First-principles data

With r2SCAN with HSE06 band edges, we obtain for N at the Ge position in zinc-blende GeSi (remark: this method missed its lab check) an E(0/−) - E_VBM of 0.83 eV and an E_CBM - E(0/−) of 0.26 eV. Calculations on the reaction RhCp(CO)2(g) + 5/4 O2(g) → Rh(s) + 3/4 CpH(g) + CO2(g) + 9/4 CO(g) + 1/4 H2O(g) with optB88-vdW//rev-vdW-DF2 (remark: this method missed its lab check, putting depositions too far uphill) yield a reaction energy without zero-point or thermal corrections of -3.66 eV, a free energy of reaction, ΔG_r, at 200 °C and a partial pressure of 1 bar for each gas of -5.08 eV, a free energy of reaction, ΔG_r, at 300 °C and a partial pressure of 1 bar for each gas of -5.36 eV and a free energy of reaction, ΔG_r, at 400 °C and a partial pressure of 1 bar for each gas of -5.63 eV. Calculations on 1,3-dimethylimidazol-2-ylidene adsorbed on clean W(110) (supercell area of 1.13 nm²) with transition-state theory on r2SCAN+rVV10 yield an Arrhenius parameter E_a of molecular desorption at 250 °C of 4.07 eV, a log₁₀ of the Arrhenius prefactor for desorption of the intact molecule, in s⁻¹, at 250 °C of 19.4, a log10 k_des (k_des in s⁻¹) for desorption of the intact molecule at 150 °C of -29.2, a log10 k_des (k_des in s⁻¹) for desorption of the intact molecule at 250 °C of -19.9, a log10 k_des (k_des in s⁻¹) for desorption of the intact molecule at 350 °C of -13.6 and a log10 k_des (k_des in s⁻¹) for desorption of the intact molecule at 450 °C of -9.1. With rev-vdW-DF2, we obtain for the reaction Ru(C2H5)Cp(CO)2* → Ru(cyclo[CCHCHCHCH])(C2H5)(CO)2* + H* on Ru(0001) precovered with 10.1 O per nm² (A = 1.59 nm²) (remark: this method missed its lab check on clean surfaces' barriers; it binds differently on the clean surface) a transition-state energy relative to that on the clean surface, both referenced to the gas phase of 2.63 eV. Calculations on a Cl atom (bonded to Al, and to Si of the surface) of intact adsorbed AlMe2Cl on Si(100)-p(2×2) (clean, buckled dimers) (adsorption density 0.85 nm⁻²) with r2SCAN+rVV10 (remark: partly dissociated, with a bond stretched by over 18%; at best metastable, as a reacted form is lower) yield a d(Cl–Al) of 2.51 Å, a d(Cl–Si_surf) of 2.20 Å and a z coordinate relative to the highest non-hydrogen atom of the slab without adsorbate of 1.7 Å. Calculations on dichlorobis(cyclopentadienyl)hafnium adsorbed on a full inhibitor layer of butanethiol (bound by BuSH + OH* → C4H9S* + H2O; 3.3 per nm²), less one molecule per cell, on amorphous HfO2 with 6.7 OH per nm² (1.19 nm² cell, gas at 10 Pa) with transition-state theory on rev-vdW-DF2//r2SCAN+rVV10 (remark: not checked against measurements; one patch of a glass that a learned potential made; with estimated vibrations) yield a base-10 logarithm of the equilibrium fractional coverage of the intact adsorbate at 250 °C, without reactions of -7.3. Calculations on gaseous Ir(CO)(NH3)⁺ (triplet, cation of: ammine(carbonyl)iridium) with r2SCAN-D4//ωB97X-D3(BJ) (remark: the singlet is spin-contaminated, so the true gap is probably about twice this) yield a singlet energy relative to the triplet (without ZPE) of 0.23 eV. Calculations on tricarbonyl(trimethylenemethane)ruthenium adsorbed on a full inhibitor layer of (dimethylamino)trimethylsilane (bound by SiMe3(NMe2) + H* → SiC3H9* + C2H7N; 2.7 per nm²) on amorphous MoO₃ with 4.1 × 10¹⁴ OH/cm² (model of Mo native oxide) (supercell area of 1.46 nm²) with transition-state theory on HSE06-D3(BJ)//r2SCAN+rVV10 (remark: not checked against measurements; one patch of a glass that a learned potential made; with estimated vibrations) yield a log10 k_des (k_des in s⁻¹) for desorption of the intact molecule at 150 °C of 12.7. Calculations on Si3Ge (P-4m2) with Sn on 0.694% of the Si sites (2.5×10²⁰ cm⁻³) (ordered alloy, periodic array of neutral dopants, site beside 2 Si and 2 Ge, at the undoped r2SCAN lattice, site symmetry mm2) with r2SCAN (remark: not checked against measurements; another form is close in energy, and other methods may prefer it) yield an average distance from Sn to its nearest neighbors of 2.551 Å, a shortest bond length around Sn of 2.537 Å, a longest bond length around Sn of 2.566 Å, a distance of Sn from the ideal lattice position of 0.00 Å, a mean bond distance between the atom to be replaced and its first neighbours in the perfect host crystal of 2.379 Å and a mean lattice strain Δa/a on cell relaxation of 0.101 %. With r2SCAN on r2SCAN+rVV10 geometries, we obtain for a surface Ru atom (bonded to 6 Al and 4 Ru, and to I of the adsorbate; 0.1 Å above the adsorbate-free surface's top heavy atom; one of 2 alike) beside intact adsorbed HI on bare (110) face of RuAl (adsorption density 1.00 nm⁻²) (remark: at best metastable, as a reacted form is lower) a Bader atomic charge q(Ru) in the electronic ground state of -1.70 e and a Bader charge on core-ionised Ru, counting the hole's positive charge of -1.53 e. With r2SCAN+rVV10, we obtain for adsorbed Al atom (Al_ad) on free-standing monolayer 1T-PtSe₂ (remark: depends on the cell's size; the same atoms are lower as another defect; not checked against measurements) a binding energy of the free neutral atom to the sheet (positive if bound) of 2.57 eV. With r2SCAN+rVV10, we obtain for CO on O-precovered Ir(111) (quarter monolayer, fcc hollows, 2×2 periodicity) (coverage 0.98 × 10¹⁴ cm⁻², molecular state) a deformation energy of the surface of 0.24 eV, an adsorbate strain energy (distortion/interaction analysis) of 0.02 eV, a ΔE_int of the deformed adsorbate and slab of -2.65 eV, a nonlocal correlation contribution to the adsorption energy (dispersion) of -0.18 eV, a change in zero-point vibrational energy on adsorption of 0.09 eV and a highest harmonic vibrational frequency of the adsorbate of 2078 cm^-1. With DD-RSH-CAM, we obtain for Cr at the Ta position in Ta₃N₅ in Cmcm, orthorhombic (8f site, 6-fold N coordination, ⟨d⟩ = 2.09 Å) (remark: a charge may not be stable; this method missed its lab check on levels) an emission FWHM at room temperature for electron capture in charge state -1 of 0.61 eV. With scalar-relativistic r2SCAN, we obtain for an isolated pair of neutral Cs and Ir atoms (lowest electronic state found, spin-unrestricted) a number of unpaired electrons (n_α − n_β) at r = 1.5 Å of 0.00, a number of unpaired electrons (n_α − n_β) at r = 1.6 Å of 0.00, a number of unpaired electrons (n_α − n_β) at r = 1.8 Å of 0.00, a number of unpaired electrons (n_α − n_β) at r = 2 Å of 0.00, a number of unpaired electrons (n_α − n_β) at r = 2.2 Å of 2 and a number of unpaired electrons (n_α − n_β) at r = 2.4 Å of 2. With r2SCAN on r2SCAN+rVV10 geometries, we obtain for a C atom (in C13H17HfO4; bonded to H, 2 C and Hf; C-C 1.48 to 1.54 Å, C-Hf 2.29 Å) of the adsorbed product of the step O-Hf(MeCp)2(OMe)* + O3 → O-Hf(MeCp)(OMe)(MeCpO3)* (earlier: Hf(MeCp)2Me(OMe) binds at O-H and loses Me as CH4) on SiO₂(101) (α-cristobalite, single SiOH: 4.9 nm⁻²) (adsorption density 0.61 nm⁻²) (remark: the product may have lower forms) a Bader atomic charge q(C) in the electronic ground state of -0.32 e, a Bader charge on core-ionised C, counting the hole's positive charge of -1.14 e and a Bader electron gain ΔN of the adsorbate in response to core ionization (overestimates the transferred charge) of 0.10. With RPBE//r2SCAN+rVV10, we obtain for the reaction Zr(hfac)* + F* + Hhfac(g) → Zr(hfac)2* + HF(g) at the added Zr atom (originally bonded to 6 F) on β-ZrF₄(100) with one added ZrF₄ unit (cell area 1.54 nm²) (remark: not checked against measurements) an energy change on ligand uptake of 0.69 eV.